DFT results

| compound | symmetry | system | measured | method | remark | electron band mass [m_0] |
|---|---|---|---|---|---|---|
| Ta3VO10 | Amm2 | on the lattice of Ta3NbO10 | - | DFT-PBE | doubtful | 2.10 |
| SnGeSe2 | Pmc21 | - | - | DFT-PBE | doubtful | 0.25 |
| wurtzite ZnSe | P63mc | +1.5% biaxial strain in the (0001) plane, other dimensions held | unstrained ZnSe (cubic, F-43m): electron mass 0.16 m_e | MS2 | - | 0.12 |
| In3ScAl2N6 | P31m | - | - | DFT-PBE | - | 0.19 |
| Sn3SO6 | - | sheet, on the lattice of Pb3SO6 | - | DFT (LDA) | - | 0.58 |
| K2TaNbO6 | R3m | at 6 GPa | - | DFT-PBE | - | 0.38 |
| Sr2TiSnO6 | I4/m | - | - | DFT-PBE | - | 0.58 |
| ordered Hf0.5Zr0.5NiSn | R3m | +2% uniaxial strain along [0001] | - | DFT (LDA) | - | 0.52 |